Simulation summary

r2SCAN gives Mn2Al3Ga3 (space group C222) (-1.2% biaxial strain in the (001) plane) a density of states within about 0.2 eV of the Fermi energy of 0.279 states/eV per atom, a near-EF spin polarization of 59.95 % and a largest local magnetic moment (spin contribution) of 2.258 μ_B.